Calculated properties

According to r2SCAN+rVV10, triclinic C36H26Cl2N2O8 (P-1) has a number of electrons in occupied 2p states per N atom of 3.4, an occupied N 2p band center relative to the valence band maximum of -6.66 eV, a number of electrons in occupied 3p states per Cl atom of 5.1 and an occupied Cl 3p band center relative to the valence band maximum of -3.31 eV.
At the r²SCAN level, hexagonal Rb3Ta3O12B2 (P-62m) shows an energy above the convex hull of 0.0 meV atom⁻¹, an atomisation energy per atom of 6.48 eV per atom, a volumetric mass density of 6.29 g/cm^3 and a formation enthalpy with spin-orbit coupling of -2.847 eV per atom.
At the r²SCAN level, tetragonal PtPdCoV (I-4m2) shows an electronic DOS at the Fermi energy of 0.51 per eV per atom.
According to r²SCAN, hexagonal CuYSb (P-6m2) has a C11 of 182 GPa, a C12 of 84.1 GPa, a C13 of 37.8 GPa, a C33 of 129 GPa and a C44 of 51.1 GPa.